First-principles data

## SrInB2O6 in R-3, Ge substituting for B, 1 in 8
HSE results
remark: doubtful: it includes the strain energy of another functional's geometry
ΔE<sub>sub</sub>: 0.64 eV

## PtMg<sub>4</sub>Si<sub>2</sub> in R-3m, Al substituting for Pt (Al<sub>Pt</sub>), 1 in 4
HSEsol results
D(E) averaged from about 0.4 eV below to about 0.4 eV above E<sub>F</sub>: 0.236 states/eV per atom

## AgY<sub>2</sub>Mg in Fm-3m
HSE results
D(E) averaged from about 0.4 eV below to about 0.4 eV above E<sub>F</sub>: 0.708 states/eV per atom

## Mn<sub>2</sub>GeO<sub>4</sub> (manganese(II) orthogermanate), (010) surface slab, about 14 Å thick, with Co for the outermost Mn
r²SCAN results
maximum local spin moment: 4.324 μB

## Bi<sub>3</sub>GaAg<sub>3</sub>S<sub>8</sub> in R-3m, neutral Ag-on-S antisite defect (Ag<sub>S</sub>) (6-fold site), 30-atom cell
GGA-PBEsol results
D(E) averaged from about 0.4 eV below to about 0.4 eV above E<sub>F</sub>: 0.228 states/eV per atom

## rhombohedral perovskite CuLaO<sub>3</sub>
r²SCAN results
lattice parameter along the a axis: 5.496 angstrom
c lattice constant: 13.16 angstrom
observed: a = 5.499, c = 13.217 Å (trigonal)

## Co<sub>7</sub>Cr in Fm-3m
GGA-PBEsol results
remark: doubtful
D(E) averaged from about 0.4 eV below to about 0.4 eV above E<sub>F</sub>: 1.317 states/eV per atom
spin polarisation in the vicinity of the Fermi level: -37.84 %
maximum local spin moment: 1.607 μB

## Ni<sub>2</sub>NbTa in Imma
r²SCAN results
volume per atom: 14.3 Å3/atom